Calculated properties

We ran r²SCAN+rVV10 on Rb4AgAuAs2 (space group C2/m) and found that its arsenic 4s occupation number per atom is 1.8, its normalized first moment of the occupied As 4s projected density of states about the VBM is -9.73 eV, its arsenic 4p occupation number per atom is 4.5 and its normalized first moment of the occupied As 4p projected density of states about the VBM is -1.29 eV.
We ran r²SCAN+U+rVV10 on CoMnBr4 (space group C2/m) and found that its formation energy per atom is -0.96 eV per atom.
We ran r²SCAN+SOC on MnCoNi2 (space group P4/mmm) and found that its magnetocrystalline anisotropy K is 1.24 MJ/m³, its magnetic anisotropy energy (MAE) is 0.088 meV per magnetic atom, its μ₀H_K is 1.8 T, its magnetic hardness parameter κ is 0.71, its theoretical (BH)_max is 611 kJ/m³ and its magnetic polarization J (spin only) is 1.75 T.
When Sc2Mn3Ru (space group C2/m) is calculated with DFT (r2SCAN) (remark: metallic, and in good metals electrons carry most of the heat), the bulk modulus divided by modulus of rigidity is 1.80, the longitudinal wave speed c_L is 5.26 km s⁻¹, the shear sound velocity is 2.97 km s⁻¹, the mean sound velocity v_m is 3.30 km s⁻¹, the characteristic Debye temperature Θ is 388 K and the lower limit of lattice thermal conductivity is 0.97 W/(m K).